DFT (PBE) gives a P atom occupying a Si lattice site (site 2 of 4) in MoSi2C3 (#156) (on 1 of 16 sublattice sites) a substitution energy of 0.11 eV. PET-OMat-S (machine-learned potential) predicts that a Hf atom occupying a Ca lattice site in GaCaN (#129) (on 1 of 8 sublattice sites) has a substitution energy of -1.78 eV. DFT (PBEsol) gives a P atom occupying an O lattice site (3-fold site) in TiMgO3 (#12) (on 1 of 18 sublattice sites) a substitution energy of 7.10 eV. rev-vdW-DF2 predicts that As substituting for S (next to 3 Ta) in TaMoS4 (P-6m2) (1 in 16) (remark: doubtful: it includes the strain energy of another functional's geometry) has a substitution energy of 2.57 eV. vdW-DF-cx predicts that a Sc atom occupying an Y lattice site in Cu4AuY (#216) (on 1 of 4 sublattice sites) (remark: doubtful: it includes the strain energy of another functional's geometry) has a substitution energy of 0.20 eV. DFT (PBEsol) gives H substituting for F in rutile MgF2 (P42/mnm) (1 in 16) a substitution energy of 5.08 eV. r²SCAN+rVV10 predicts that Ge substituting for C in Hf2TiCN2 (P3m1) (1 in 4) (remark: doubtful: it includes the strain energy of another functional's geometry) has a substitution energy of 4.15 eV. PET-OMAD-S (machine-learned potential) gives N substituting for S in zinc-blende ZnS (F-43m) (1 in 16) a substitution energy of 2.53 eV. PET-OMat-S+D3(BJ) (machine-learned potential) predicts that a Mg atom occupying a Na lattice site (11-fold site) in hexagonal Na3Sb (on 1 of 18 sublattice sites) has a substitution energy of 0.67 eV. DFT (PBEsol) gives a Cl atom occupying a Se lattice site in a sheet of WSeTe (on 1 of 12 sublattice sites) (remark: doubtful) a substitution energy of 1.01 eV. DFT (PBEsol) gives Cu substituting for Fe in FePt2Co (P4/mmm) (1 in 8) a substitution energy of 0.48 eV. PBE+D3 predicts that a S atom occupying a Br lattice site in ordered CsI0.5Br0.5 (#139) (doped at 1 in 8, biaxially strained by -0.8% in the (001) plane) (remark: doubtful: it includes the strain energy of another functional's geometry) has a substitution energy of 3.28 eV.